BaRuIn3 in Pm-3m
functional: r²SCAN
states at the Fermi level: 0.55 per eV per atom

Ni<sub>21</sub>Zn<sub>2</sub>B<sub>20</sub> in I4/mmm, tetragonal
functional: r²SCAN
states at the Fermi level: 0.27 per eV per atom